Simulation summary

Within r²SCAN, Al-site Mn at the commensurate NiAl(110)/3C-SiC(111) heterointerface, Si-terminated on the SiC side (on the most strongly compressed Al site, 1.16 nm²/solute, 10:14 matched surface cells, rotated 10.9°, SiC strained by 1.4%/-0.6%) (remark: not checked against measurements; an idealized interface, with no sites tried inside the SiC) is found to have a segregation energy from substitutional solution in the NiAl bulk (negative when the solute is bound) of 0.05 eV.